Computed values

TiGaN2 [P4/mmm] | PET-OMAD-S (machine-learned potential) (remark: doubtful: the cell and its end members may not have kept one structure) | energy of mixing from GaN and TiN in the Fm-3m structure: 142.9 meV/atom